crystal & symmetry & case & method & remark & ΔE$_{sub}$ [eV] \\
\hline
Ba$_3$SrNb$_2$O$_9$ & #164 & Na-on-Ba substitution (12-fold site), 1 in 9 & WC & doubtful: it includes the strain energy of another functional's geometry & 5.24 \\
BaSn$_2$O$_3$ & #29 & N-on-O substitution (site 2 of 3), 1 in 12 & rMS-RPBEl & doubtful: it includes the strain energy of another functional's geometry & 4.15 \\